DFT results

orthorhombic ZrTa5Nb6 (#71) by DFT (r2SCAN) -> mean Bader charge (Zr) 0.91 e, mean Bader charge (Ta) -0.18 e, mean Bader charge (Nb) 0.00 e
C-type chromium metaphosphate (#9) by r²SCAN+U -> mean Bader basin volume (Cr) 7.6 Å³, mean Bader basin volume (P) 2.8 Å³, mean Bader basin volume (O) 15.4 Å³
orthorhombic Ba2Sn3 (#64) by DFT (r2SCAN) -> permittivity at 633 nm (ε1) 0.47, permittivity at 633 nm (ε2) 18
orthorhombic Ti2Rh5Pt (#55) by DFT (r2SCAN) -> formation energy -0.75 eV per atom
monoclinic Na2Ga2O2SeS (#6) by DFT (r2SCAN) -> volume 19.1 Å³ per atom
orthorhombic La2FeSi3 (#69) by DFT (r2SCAN) -> elastic constant (C44) 59.6 GPa, elastic constant (C55) 74.4 GPa, elastic constant (C66) 58.1 GPa
PuH2Cl8 (P-1) by r²SCAN+rVV10 -> theoretical least direct gap 0.73 eV, theoretical band gap with spin-orbit coupling 0.56 eV
tetragonal Nb5Ru4Si4 (#87) by DFT (r2SCAN) -> mean Bader charge (Nb) 0.98 e, mean Bader charge (Ru) -0.63 e, mean Bader charge (Si) -0.59 e